Simulation summary

HBr/Si(100) at a coverage of 6.8 HBr per nm² (starting from the clean p(2×2) buckled-dimer surface), recoil ejection of H from the surface, kick along the outward normal to the H atom, which has 1 H-Si bond to the surface and lies 1.61 Å below the highest atom, 1.18 nm² cell at 0 K
functional: r2SCAN molecular dynamics
remark: not checked against measurements
estimated residual outward kinetic energy of H after escape, for a recoil energy of 4.032 eV: 0.21 eV
estimated residual outward kinetic energy of H after escape, for a recoil energy of 4.202 eV: 0.42 eV
estimated residual outward kinetic energy of H after escape, for a recoil energy of 4.564 eV: 0.82 eV
estimated residual outward kinetic energy of H after escape, for a recoil energy of 5.383 eV: 1.67 eV